{"formula": "triclinic Li₉Co₇O₁₆", "sg": "P-1", "xc": "r2SCAN+U", "Curie–Weiss θ [K]": -9.7}
{"formula": "monoclinic Sr₃Rh₂Bi₄", "sg": "C2/m", "xc": "r2SCAN+rVV10", "CIE L*": 74, "color coordinate a*": 1, "b* coordinate in CIELAB colour space": 6, "CIELAB chroma": 6}